First-principles data

[r2SCAN+rVV10 on rescaled rev-vdW-DF2 geometries] single Cl-for-Si substitution in the top atomic layer of the Si-terminated (112) facet of tetragonal-phase MoSi2, Cl displaced from the lattice site after relaxation (remark: the same calculation in rev-vdW-DF2 missed its lab check on pure metals): Cl-for-Si substitutional energy with μ(Cl) = E(HCl, gas) − ½E(H2, gas) and μ(Si) = E(solid Si) per atom = -0.16 eV, energy of segregation from the corresponding site 4.4 Å deep to this site (negative if favorable) = -4.20 eV
[r2SCAN+rVV10] Si0.5Ge0.5(100)-(2×1), with one H on each dimer atom, etch step (*Ge)2(*SiH)GeH + Cl2(g) → (*Ge)2GeHCl + *SiHCl (Cl2 breaking the Ge-Si dimer bond), 1.22 nm² cell (remark: this method missed its lab check on barriers; a lower path may exist; one random arrangement of the alloy): intrinsic barrier from the adsorbed state = 0.29 eV, transition-state energy vs. reactants at infinite separation = 0.03 eV, reverse activation barrier, E_a,rev = 3.31 eV, overall barrier (largest rise from any state to a later one) = 0.29 eV
[ωB97M-V//ωB97X-D3(BJ)] the gas-phase dissociative electron attachment e⁻ + LiCl → Li⁻ + Cl (remark: not checked against measurements): thermochemical threshold E_th(0 K) = 4.37 eV
[r2SCAN+rVV10] polar orthorhombic (Pca21) Hf0.5Zr0.5O2 with Ge on 6.25% of the cation sites, (001) film at -2% biaxial strain, one quasi-random Hf15Zr15Ge2O64 cell, single domain, axis 1 the long one and 3 along the polarization as counted from fluorite: clamped-ion term e33^(0) = 0.64 C/m², internal-strain term of e33 = -1.80 C/m², unrelaxed-ion elastic constant C33 = 463 GPa
[r2SCAN with semicore states] amorphous phase of In-Ga-Zn-O with 1:2:1 cation stoichiometry, Zn atom (bonded to 4 O at 1.89 to 2.00 Å), pristine structure from quench run 2 (remark: such values missed their lab check; a learned potential made the glass; the sign means little, as η is near 1): zinc-67 quadrupolar coupling C_Q = 12.8 MHz
[DFT-r2SCAN] amorphous In-Ga-Zn oxide (In:Ga:Zn = 1:1:2), Zn atom (bonded to 4 O at 1.94 to 2.03 Å), defect-free, quenched sample 5 (remark: such values missed their lab check; a learned potential made the glass): zinc-67 quadrupolar coupling C_Q = -20.3 MHz, electric-field-gradient (EFG) asymmetry η = 0.64
[DFT-r2SCAN] amorphous phase of In-Ga-Zn-O with 2:3:1 cation stoichiometry, O atom (neighbours Ga at 1.96 Å (which has 3 O), Zn at 1.97 Å (4 O), Ga at 2.03 Å (5 O), In at 2.19 Å (5 O); 2.45 Å from the defect) at an O vacancy (charge +1; the missing O was bonded to 1 In and 2 Ga; nearest metals Ga at 1.8 Å, In at 2.3 Å, Ga at 2.6 Å, Ga at 3.4 Å and Ga at 3.8 Å) (remark: not checked against measurements; a learned potential made the glass; this form is never the stable one in HSE06): Fermi contact coupling A_iso of ¹⁷O = -156 MHz, ¹⁷O hyperfine coupling A_xx (smallest-magnitude principal value) = -143 MHz, ¹⁷O HFC tensor principal value of intermediate magnitude = -144 MHz, ¹⁷O HFC tensor principal value of greatest magnitude = -182 MHz
[ωB97M-V/SMD//B3LYP-D4 with no outer waters] [VO2Cl2(OH)]²⁻ dianion in the aqueous phase, trigonal-bipyramidal geometry, singlet state: smallest Wiberg bond order among the V–Cl bonds = 0.40, largest V–Cl Wiberg bond order = 0.49, V–oxo Wiberg bond index = 1.76, Wiberg bond index (WBI) between V and the hydroxo ligand = 0.60
[DFT-HSE06] Ge-I, substitutional Sn, ground-state structure at each charge state q: diagonal component of the isotropic elastic dipole tensor, P_11 = P_22 = P_33 (charge state 0, positive for lattice expansion) = 4.8 eV
[ωB97X-D3(BJ)] gas-phase proton-transfer reaction AlH(CH3)2 + HCOOH → AlH(HCOO)(CH3) + CH4: length of the first reactant's aluminum–carbon bond undergoing reaction = 1.95 angstrom, Mayer bond order of the first reactant's reacting aluminum–carbon bond = 1.06, Hirshfeld charge of Al in the first reactant = 0.55 e, second reactant's reacting H–O bond length = 0.97 angstrom, Mayer bond order of the reacting H-O bond in the second reactant = 0.95
[CCSD(T)//PBE0-D3(BJ)] gas-phase reaction Sn(OEt)4 + HF → SnF(OEt)3 + EtOH (remark: not checked against measurements; the saddle lies below the separated products; the reactants first form a complex; the barrier from the reactants' complex may be much higher): enthalpy of activation at 298 K (one step, relative to separated reactants) = -27.5 kJ/mol
[DD-RSH-CAM] HfO2 (Pca21), interstitial Cr (remark: a lower state may be missing; a further charge may be stable; this method missed its lab check): most positive stable charge state = 4 e, lowest stable defect charge state = 0.00 e
[PBE0-D3(BJ)] gas-phase reaction Pb(NEtMe)2 → PbH(NEtMe) + MeN=CHMe: absolute wavenumber of the transition state's imaginary normal mode = 725 1/cm, length of the C-H bond being cleaved at the first-order saddle point = 1.723 angstrom, length of the Pb-N bond being cleaved at the first-order saddle point = 2.457 angstrom, forming Pb-H bond length in the transition state = 1.986 angstrom
[PBE0-D3(BJ)/SMD//B3LYP-D4 with no outer waters] aqueous conversion of [TaO(C4H5O4)(OH)2(H2O)2] (distorted octahedral, singlet, ligand bound by 1 carboxyl O, protonated at carboxyl O) to [Ta(C4H5O4)(OH)4] (octahedral, singlet, ligand bound by 2 carboxyl O, protonated at carboxyl O), balanced by liquid water; ligand, in any protonation state: succinate (remark: not checked against measurements): standard Gibbs energy change at 25 °C = 6.1 kJ/mol
[binary-encounter-Bethe (BEB) theory on Hartree-Fock orbitals with an ωB97M-V threshold] gaseous SiI(OMe)2, name: iododimethoxosilicon (remark: not checked against measurements): 50 eV total electron ionisation (EI) cross-section = 15.2 Å², 70 eV total electron ionisation (EI) cross-section = 16.0 Å², 100 eV total electron ionisation (EI) cross-section = 15.4 Å², 200 eV total electron ionisation (EI) cross-section = 12.1 Å², 500 eV total electron ionisation (EI) cross-section = 7.09 Å², 1000 eV total electron ionisation (EI) cross-section = 4.29 Å²
[PBE0-D3(BJ)/SMD//B3LYP-D4] Ge–Si bond oxidation in GeH(SiH3)F-SiH3 (SiGe model cluster) by aqueous HO2⁻, 3 addl. explicit H2O, 1 M etchant, alt. path (not lowest found), stepwise oxidation (remark: this method missed its lab check; ωB97M-V's barriers for Ge and SiGe are far above those from measured etch rates): free energy of activation ΔG_act (25 °C, max. rise from reactants or any prior minimum) = 30.9 kJ/mol